Simulation summary

crystal & space group & case & method & result & measured \\
\hline
Zr$_{12}$MgC$_{8}$O$_{8}$ & R-3m & - & r2SCAN meta-GGA & crystal density 5.78 g cm⁻³; energy above the lowest-energy combination of other phases 121 meV per atom; cohesion energy 7.32 eV per atom; electronic DOS g(E$_{F}$) 0.09 per eV per atom & - \\
TlZn$_{8}$CuNi$_{9}$Te$_{2}$ & I-4m2 & - & r2SCAN meta-GGA & crystal density 8.65 g cm⁻³; cohesion energy 3.26 eV per atom; electronic DOS g(E$_{F}$) 0.39 per eV per atom & - \\
LiNi6Ga5O16 & C2 & - & r2SCAN meta-GGA & crystal density 5.81 g cm⁻³; energy above the lowest-energy combination of other phases 24 meV per atom; cohesion energy 4.80 eV per atom & - \\
Ni8Cu3Ga4Ge2Si2 & Amm2 & - & r2SCAN meta-GGA & crystal density 7.77 g cm⁻³; energy above the lowest-energy combination of other phases 129 meV per atom; cohesion energy 4.30 eV per atom; electronic DOS g(E$_{F}$) 0.42 per eV per atom & - \\
Be$_{2}$ZnTe$_{3}$ & Cmc2$_{1}$ & - & r2SCAN+rVV10 & crystal density 5.34 g cm⁻³; energy above the lowest-energy combination of other phases 10 meV per atom; cohesion energy 3.30 eV per atom & - \\
BiTi$_{2}$N & Cmcm & - & r2SCAN meta-GGA & crystal density 7.49 g cm⁻³; cohesion energy 5.20 eV per atom; electronic DOS g(E$_{F}$) 0.675 per eV per atom & - \\
Ni$_{48}$Si$_{16}$C & Fm-3m & spin-paired calculation & r2SCAN meta-GGA & crystal density 8.07 g cm⁻³; cohesion energy 5.11 eV per atom; electronic DOS g(E$_{F}$) 0.25 per eV per atom & - \\
Pt$_{3}$K$_{2}$S$_{4}$ & Fmmm & - & r2SCAN meta-GGA & crystal density 6.09 g cm⁻³; energy above the lowest-energy combination of other phases 36 meV per atom; cohesion energy 4.23 eV per atom & - \\
In$_{2}$CaAs$_{2}$ & P6$_{3}$/mmc & - & r2SCAN+rVV10 & crystal density 5.26 g cm⁻³; energy above the lowest-energy combination of other phases -53 meV per atom; cohesion energy 3.49 eV per atom & - \\
V$_{2}$Al$_{7}$Be$_{2}$RbO$_{18}$ & R-3m & - & r2SCAN meta-GGA & crystal density 3.53 g cm⁻³; cohesion energy 6.14 eV per atom & - \\
LaYO2 & R-3m & - & DFT (PBEsol) & crystal density 5.31 g cm⁻³; energy above the lowest-energy combination of other phases 125 meV per atom; electronic DOS g(E$_{F}$) 0.16 per eV per atom & - \\
Os$_{6}$Th$_{2}$Ba$_{2}$NaSi$_{6}$ & I4/mmm & - & r2SCAN meta-GGA & crystal density 9.09 g cm⁻³; cohesion energy 6.17 eV per atom; electronic DOS g(E$_{F}$) 0.623 per eV per atom & - \\
ordered Ge$_{0.4}$Si$_{0.6}$ & P4$_{1}$2$_{1}$2 & - & r2SCAN+rVV10 & crystal density 3.58 g cm⁻³; energy above the lowest-energy combination of other phases 48 meV per atom; cohesion energy 4.47 eV per atom & - \\
Ta3CdP2S2 & P63/mmc & - & r2SCAN meta-GGA & crystal density 8.88 g cm⁻³; cohesion energy 5.68 eV per atom; electronic DOS g(E$_{F}$) 0.243 per eV per atom & - \\
bismuth oxide & P4$_{2}$/n & - & r2SCAN meta-GGA & crystal density 9.08 g cm⁻³; energy above the lowest-energy combination of other phases 13 meV per atom; cohesion energy 3.89 eV per atom & Bi2O3 (P21/c): cohesive energy 1735.6 kJ/mol, or 3.5977 eV per atom (298 K, enthalpy of atomisation at 298.15 K); Bi2O3 (bismite, P21/c): density 9.37 g/cm³ \\
AlGeH$_{3}$CO$_{3}$ & R-3 & - & r2SCAN+D4 & crystal density 2.68 g cm⁻³; energy above the lowest-energy combination of other phases 20 meV per atom & - \\
Mo$_{2}$TiZrO$_{10}$ & P-1 & - & r2SCAN+rVV10 & crystal density 4.64 g cm⁻³; energy above the lowest-energy combination of other phases 61 meV per atom; cohesion energy 6.35 eV per atom & - \\
Bi$_{2}$GeTeO$_{8}$ & C2 & - & r2SCAN meta-GGA & crystal density 7.94 g cm⁻³; energy above the lowest-energy combination of other phases 40 meV per atom; cohesion energy 4.15 eV per atom & - \\
AlBe$_{2}$SbTe$_{2}$ & Cc & - & r2SCAN+rVV10 & crystal density 4.74 g cm⁻³; energy above the lowest-energy combination of other phases 49 meV per atom; cohesion energy 3.56 eV per atom & - \\
Li3VO4 & Pmn21 & - & r2SCAN meta-GGA & crystal density 2.69 g cm⁻³; energy above the lowest-energy combination of other phases -154 meV per atom; cohesion energy 5.15 eV per atom & - \\
Mn$_{2}$Te$_{3}$O$_{9}$ & P2$_{1}$2$_{1}$2$_{1}$ & - & r2SCAN meta-GGA & crystal density 5.63 g cm⁻³; energy above the lowest-energy combination of other phases 34 meV per atom; cohesion energy 4.18 eV per atom & - \\
Cu$_{4}$LaCa$_{4}$O$_{8}$Cl$_{2}$ & I4/mmm & - & r2SCAN+rVV10 & crystal density 4.89 g cm⁻³; energy above the lowest-energy combination of other phases 46 meV per atom; cohesion energy 5.16 eV per atom; electronic DOS g(E$_{F}$) 0.11 per eV per atom & - \\
Cd$_{3}$HgTeSe$_{3}$ & R3m & - & r2SCAN+rVV10 & crystal density 6.24 g cm⁻³; cohesion energy 2.46 eV per atom & - \\
Bi12HfO20 & I23 & - & r2SCAN meta-GGA & crystal density 9.24 g cm⁻³; energy above the lowest-energy combination of other phases 24 meV per atom; cohesion energy 4.23 eV per atom & - \\
Co$_{9}$GeSi$_{2}$ & Pmmn & - & r2SCAN meta-GGA & crystal density 8.39 g cm⁻³; energy above the lowest-energy combination of other phases 11 meV per atom; cohesion energy 4.81 eV per atom; electronic DOS g(E$_{F}$) 0.53 per eV per atom & - \\
AuKC & Cmcm & - & r2SCAN meta-GGA & crystal density 5.57 g cm⁻³; energy above the lowest-energy combination of other phases 42 meV per atom; cohesion energy 4.16 eV per atom; electronic DOS g(E$_{F}$) 0.18 per eV per atom & - \\
silver trifluoride & P3$_{2}$21 & - & r2SCAN meta-GGA & crystal density 4.77 g cm⁻³; energy above the lowest-energy combination of other phases 17 meV per atom; cohesion energy 2.52 eV per atom & - \\
Ba2SbN3 & Cmc21 & - & r2SCAN meta-GGA & crystal density 6.51 g cm⁻³; energy above the lowest-energy combination of other phases 334 meV per atom; cohesion energy 3.92 eV per atom & - \\
AuCoO$_{2}$ & P6$_{3}$/mmc & - & r2SCAN+U & crystal density 10.88 g cm⁻³; energy above the lowest-energy combination of other phases -37 meV per atom & - \\
Al$_{2}$Cu$_{3}$Sr & Cmmm & - & r2SCAN meta-GGA & crystal density 5.37 g cm⁻³; energy above the lowest-energy combination of other phases 75 meV per atom; cohesion energy 3.67 eV per atom; electronic DOS g(E$_{F}$) 0.44 per eV per atom & - \\
PdMg$_{2}$Te$_{2}$ & I-42d & - & r2SCAN+rVV10 & crystal density 5.83 g cm⁻³; energy above the lowest-energy combination of other phases 42 meV per atom; cohesion energy 3.43 eV per atom & - \\
Sc$_{5}$O$_{4}$N$_{2}$ & Cmcm & - & r2SCAN meta-GGA & crystal density 4.25 g cm⁻³; energy above the lowest-energy combination of other phases 97 meV per atom; cohesion energy 6.81 eV per atom; electronic DOS g(E$_{F}$) 0.27 per eV per atom & - \\